Calculated properties

formula & space group & method & result \\
\hline
PbBiO(PO₄) & P-1 & r2SCAN shifted to the HSE06 gap + SOC & 589 nm refractive index for polarization 50° off the c-axis 2.07; index of refraction at 40° to the b-axis for a wavelength of 589 nm 2.09; 589 nm refractive index along an indicatrix axis inclined at 35° to a 2.14 \\
Na₅TlO₄ & Pbca & r2SCAN shifted to the HSE06 gap & na(589 nm) 1.97; b-axis refractive index at 589 nm 1.94; refractive index nc at 589 nm 1.95 \\
RbTaSiS₅ & P-1 & r2SCAN+rVV10 shifted to the HSE06 gap & 589 nm refractive index along an indicatrix axis inclined at 40° to a 2.62; index of refraction at 20° to the b-axis for a wavelength of 589 nm 2.63; 589 nm refractive index for polarization 35° off the c-axis 2.82 \\
NaZr₂TiF₁₁ & C2/m & r2SCAN+U shifted to the HSE06 gap & 589 nm index of refraction with vibration direction approximately normal to (100) 0.81; 589 nm refractive index for polarization 6° off the c-axis 1.70; b-axis refractive index at 589 nm 1.84 \\
Nd₂Cu₂O₅ & Pbam & r2SCAN shifted to the HSE06 gap & na(589 nm) 2.49; b-axis refractive index at 589 nm 2.36; refractive index nc at 589 nm 2.73 \\
Cs₃CeAc₂Te₆ & C2/m & r2SCAN+rVV10 shifted to the HSE06 gap & refractive index along c* at a wavelength of 589 nm 2.20; na(589 nm) 2.30; b-axis refractive index at 589 nm 2.30 \\
PF₅ & P6₃/mmc & r2SCAN+rVV10 shifted to the HSE06 gap & refractive index at 589 nm (E ⊥ c) 1.36; refractive index nc at 589 nm 1.37 \\
VS₂ & P-6m2 & r2SCAN+rVV10 shifted to the HSE06 gap & refractive index at 589 nm (E ⊥ c) 3.63; refractive index nc at 589 nm 2.78 \\
YMn2PaO8 & C2 & r2SCAN+U shifted to the HSE06 gap & b-axis refractive index at 589 nm 2.42; 589 nm refractive index for polarization 63° off the c-axis 2.46; 589 nm refractive index along an indicatrix axis inclined at 27° to a 2.61 \\
C₁₀H₂₂N₂O & C2/c & r2SCAN+rVV10 shifted to the HSE06 gap & 589 nm refractive index along an indicatrix axis inclined at 15° to a 1.61; b-axis refractive index at 589 nm 1.62; 589 nm refractive index for polarization 16° off the c-axis 1.62 \\
C₁₀H₁₀N₄O₆Zn & P2₁/c & r2SCAN+rVV10 shifted to the HSE06 gap & 589 nm refractive index along an indicatrix axis inclined at 50° to a 1.54; b-axis refractive index at 589 nm 1.88; 589 nm refractive index for polarization 37° off the c-axis 1.92 \\
alpha-ZrNBr & - & r2SCAN+rVV10 shifted to the HSE06 gap & na(589 nm) 2.55; b-axis refractive index at 589 nm 2.42; refractive index nc at 589 nm 2.20 \\
C₁₆H₆Cu₂N₁₆ & P2₁/c & r2SCAN+rVV10 shifted to the HSE06 gap & b-axis refractive index at 589 nm 1.81; 589 nm refractive index for polarization 32° off the c-axis 1.92; 589 nm refractive index along an indicatrix axis inclined at 54° to a 2.07 \\
PbGa₂UBr₈ & P2/m & r2SCAN+U shifted to the HSE06 gap & 589 nm refractive index along an indicatrix axis inclined at 42° to a 2.07; index of refraction at 8° to the b-axis for a wavelength of 589 nm 2.17; 589 nm refractive index for polarization 44° off the c-axis 2.39 \\
Li4OsH6 & R-3c & r2SCAN shifted to the HSE06 gap & refractive index at 589 nm (E ⊥ c) 2.03; refractive index nc at 589 nm 2.05 \\
TbBi₂O₄Br & P4/mmm & r2SCAN shifted to the HSE06 gap & refractive index at 589 nm (E ⊥ c) 2.40; refractive index nc at 589 nm 2.30 \\